Ag₃Zn₂In₂ (P1̄) by r2SCAN meta-GGA → absorption cross section per particle volume (C_abs/V) for a small sphere immersed in water, 400 to 700 nm 8.8 μm²/μm³, absorption cross section per particle volume (C_abs/V) for a small sphere immersed in water, 700 to 1350 nm 2.6 μm²/μm³
Sr₁₀Mg₅W₃Mo₂O₃₀ (I4/m) by r2SCAN meta-GGA → electron effective mass 1.60 m_e